First-principles data

formula & space group & functional & result \\
\hline
Ti$_2$VPt & Fm$\bar{3}$m, #225 & LDA & electronic DOS in a window of about ±0.4 eV centered on the Fermi energy 1.033 states/eV per atom; highest spin magnetic moment among all atomic sites 0.000 Bohr magnetons \\
ordered InSe$_{0.5}$S$_{0.5}$ & P$\bar{3}$m1, #164 & PBE+D3(BJ) & cell parameter a 3.953 Å; lattice parameter c 16.41 Å; ρ$_{calc}$ 5.094 g cm⁻³; ⟨d$_{NN}$⟩ 2.595 Å; average spacing between adjacent layers 8.207 Å \\